anti-ThCr2Si2-type Gd₂BiO₂; r²SCAN; bulk modulus B0 73 GPa
Na₂LiBiO₄ in P2/c; r²SCAN+rVV10; bulk modulus B0 77 GPa